DFT (r2SCAN) predicts that trigonal intermetallic Ag37Bi2 [P-3] has a G-modulus of 23 GPa and a modulus of elasticity of 64 GPa.
DFT (r2SCAN) gives triclinic FeGe16Si6O44(PO4) [P1] a G-modulus of 30 GPa and a modulus of elasticity of 72 GPa.
DFT (r2SCAN) predicts that triclinic LiCaLu31O46 (lithium calcium lutetium oxide) [P1] has a G-modulus of 70 GPa and a modulus of elasticity of 183 GPa.
DFT-PBEsol gives AlMo6S8 [P1] a G-modulus of 37 GPa and a modulus of elasticity of 98 GPa.
DFT (r2SCAN) gives orthorhombic intermetallic Y2OsPtAl2 [Pmc21] a G-modulus of 38 GPa and a modulus of elasticity of 104 GPa.
DFT (r2SCAN) predicts that rhombohedral RbInO2 (rubidium indium oxide) [R-3m] has a G-modulus of 51 GPa and a modulus of elasticity of 131 GPa.
DFT (r2SCAN) gives tetragonal BaSrRu2Rh2As4 [P-4m2] a G-modulus of 41 GPa and a modulus of elasticity of 106 GPa.
DFT (LDA) gives hexagonal PtPb a G-modulus of 38 GPa and a modulus of elasticity of 103 GPa.
DFT (r2SCAN) predicts that orthorhombic MoCoB (molybdenum cobalt boride) [Pnma] has a G-modulus of 195 GPa and a modulus of elasticity of 489 GPa.
DFT (r2SCAN) predicts that Ti3BO [Cmcm] has a G-modulus of 115 GPa and a modulus of elasticity of 288 GPa.
DFT (r2SCAN) gives tetragonal NbCF [P4/mmm] a G-modulus of 126 GPa and a modulus of elasticity of 315 GPa.
r2SCAN+U+rVV10 gives monoclinic CuS2O7 [C2/c] a G-modulus of 16 GPa and a modulus of elasticity of 43 GPa.
DFT (r2SCAN) predicts that η-Mo3Ni3C has a G-modulus of 121 GPa and a modulus of elasticity of 317 GPa.
DFT (r2SCAN) gives rhombohedral Er3Zn6Si2 (erbium zinc silicide) [R-3m] a G-modulus of 53 GPa and a modulus of elasticity of 132 GPa.
DFT (r2SCAN) gives CoIr3 [Pm-3m] a G-modulus of 185 GPa and a modulus of elasticity of 465 GPa.
DFT (r2SCAN) gives tetragonal BeZr2SiTe2 [P-4m2] a G-modulus of 29 GPa and a modulus of elasticity of 69 GPa.
DFT (r2SCAN) gives tetragonal intermetallic TiMo2Au [P4/nmm] a G-modulus of 93 GPa and a modulus of elasticity of 243 GPa.
DFT (r2SCAN) gives tetragonal intermetallic Ta3W2Ni4 [P4/mmm] a G-modulus of 106 GPa and a modulus of elasticity of 278 GPa.
DFT (r2SCAN) predicts that Sr2PtO4 [Pbca] has a G-modulus of 46 GPa and a modulus of elasticity of 123 GPa.
DFT (r2SCAN) predicts that AgPSF2 [P21/c] has a G-modulus of 11 GPa and a modulus of elasticity of 30 GPa.
r2SCAN+rVV10 gives cubic Hf15N16 (hafnium nitride) [Im-3m] a G-modulus of 176 GPa and a modulus of elasticity of 435 GPa.
DFT (r2SCAN) predicts that monoclinic Cu2Ta4O11 (copper tantalum oxide) [C2/c] has a G-modulus of 44 GPa and a modulus of elasticity of 124 GPa.
DFT (LDA) predicts that tetragonal intermetallic Pt5PbBi [I4/mmm] has a G-modulus of 54 GPa and a modulus of elasticity of 148 GPa.
r2SCAN+rVV10 predicts that alpha-Bi2Se3 has a G-modulus of 20 GPa and a modulus of elasticity of 51 GPa. Experiment gives Bi2Se3 (R-3m) a Young's modulus of 110.2 GPa (Se-deficient, Bi-rich, c-axis-oriented film on InP(111), nanoindentation).
DFT (r2SCAN) gives orthorhombic Cd3SeS2 [Immm] a G-modulus of 37 GPa and a modulus of elasticity of 95 GPa.
r2SCAN+rVV10 predicts that orthorhombic NbVO5 (niobium vanadium oxide) [Pmn21] has a G-modulus of 46 GPa and a modulus of elasticity of 124 GPa.
r2SCAN+rVV10 predicts that monoclinic Sc5Te4Se4 [C2/m] has a G-modulus of 24 GPa and a modulus of elasticity of 63 GPa.
DFT (r2SCAN) predicts that rhombohedral YAlH6 (yttrium aluminum hydride) [R-3m] has a G-modulus of 56 GPa and a modulus of elasticity of 135 GPa.
DFT (r2SCAN) gives monoclinic Sr2Pb3O8 (strontium lead oxide) [C2/m] a G-modulus of 35 GPa and a modulus of elasticity of 93 GPa.
DFT-PBEsol predicts that trigonal BaThCuZnSi2 [P3m1] has a G-modulus of 43 GPa and a modulus of elasticity of 108 GPa.
DFT (r2SCAN) predicts that trigonal Sr3AlZrTaO9 [P3m1] has a G-modulus of 104 GPa and a modulus of elasticity of 260 GPa.
r2SCAN+rVV10 predicts that triclinic KAlSiTeSe3 [P1] has a G-modulus of 12 GPa and a modulus of elasticity of 29 GPa.